Computed values

## substrate-free ZrO<sub>2</sub> film with a thickness of 12 cation layers, cut parallel to the (110) plane of the polar Pca21 crystal, polar axis [001], no adsorbates
r2SCAN+rVV10 results
remark: not checked against measurements
polar displacement in the film's middle as a share of the bulk's (along the bulk's direction): 100 %
polar displacement of the cations relative to the anions in the film's middle (in-plane magnitude): 0.289 Å
polar displacement of the cations relative to the anions in the film's middle (out-of-plane magnitude): 0.000 Å

## substrate-free HfO<sub>2</sub> film with a thickness of 6 cation layers, cut parallel to the (010) plane of the polar Pca21 crystal, c as the polar axis, uptake of 1 H<sub>2</sub>O per surface in a 26 Å² cell
r2SCAN+rVV10 results
remark: not checked against measurements
polar displacement in the film's middle as a share of the bulk's (along the bulk's direction): 108 %
polar displacement of the cations relative to the anions in the film's middle (in-plane magnitude): 0.309 Å
polar displacement of the cations relative to the anions in the film's middle (out-of-plane magnitude): 0.000 Å

## a free-standing (010) film of 8 cation layers cut from polar orthorhombic (Pca21) Hf0.5Zr0.5O2, polar axis c, Hf and Zr in alternate planes, with 2 H2O taken up on each face per 27 Å² cell
r2SCAN+rVV10 results
remark: not checked against measurements
polar displacement in the film's middle as a share of the bulk's (along the bulk's direction): 104 %
polar displacement of the cations relative to the anions in the film's middle (in-plane magnitude): 0.301 Å
polar displacement of the cations relative to the anions in the film's middle (out-of-plane magnitude): 0.000 Å